Calculated properties

When a 2D sheet of InGaTe2 (P-3m1) (3 layers) is calculated with HSE06+D3 (remark: doubtful), the ionization potential is 5.32 eV. We ran DFT-PBEsol on a substitutional bromine impurity at the tellurium site (next to 1 Pd, 2 Pt and 1 Se) in PtPdTe2Se2 (Pc) (1 in 8) (remark: doubtful) and found that its substitutional energy is 0.34 eV. We ran DFT-r2SCAN on a substitutional magnesium impurity at the indium site (site 1 of 3) in IrIn6 (P4/mmm) (1 in 24) and found that its density of states within about 0.4 eV of the Fermi energy is 0.404 states/eV per atom. When a substitutional tin impurity at the phosphorus site (site 1 of 8) in Ga5Al3P8 (Pm) (1 in 16) is calculated with DFT-PBEsol (remark: doubtful: the moment doesn't fit the electron count, so bands are partly filled on this k-mesh), the net spin magnetic moment per cell is 0.556 Bohr magnetons and the largest on-site spin moment is 0.094 Bohr magnetons.